First-principles data

Sn3S5Se (R3), ultrathin sheet, 1 monolayer
functional: PET-OMat-S+D3(BJ) (machine-learned potential)
cleavage energy: 0.32 J m⁻²

WSSe (C2/m), ultrathin sheet, 1 monolayer
functional: rev-vdW-DF2
cleavage energy: 0.37 J m⁻²

CdH2O2 (P-3m1), sheet, 2 layers
functional: optB88-vdW
cleavage energy: 0.62 J m⁻²

WSeTe (R3m), ultrathin sheet, 1 monolayer
functional: LDA
cleavage energy: 0.23 J m⁻²

GaS (R-3m), ultrathin sheet, 1 monolayer
functional: PBE+D3(BJ)
cleavage energy: 0.30 J m⁻²

Zn2PI (R3m), sheet, 3 layers
functional: SevenNet-l3i5+D3(BJ) (machine-learned potential)
cleavage energy: 0.44 J m⁻²

Bi2BrI5 (Cm), ultrathin sheet, 4 layers thick
functional: PBE+D3(BJ)
cleavage energy: 0.20 J m⁻²

ScNbN2Br2 (Pmm2), ultrathin sheet, 1 monolayer
functional: LDA
cleavage energy: 0.27 J m⁻²

CdCl2 (R-3m), ultrathin sheet, 2 layers thick
functional: rVV10
cleavage energy: 0.26 J m⁻²

SbInSeTe2 (R3m), ultrathin sheet, 1 monolayer
functional: MACE-MPA-0+D3(BJ) (machine-learned potential)
cleavage energy: 0.47 J m⁻²

gamma-InSe, ultrathin sheet, 1 monolayer
functional: LDA
cleavage energy: 0.17 J m⁻²

SrBiS2F (P4/nmm), ultrathin sheet, 2 layers thick
functional: rev-vdW-DF2
cleavage energy: 0.56 J m⁻²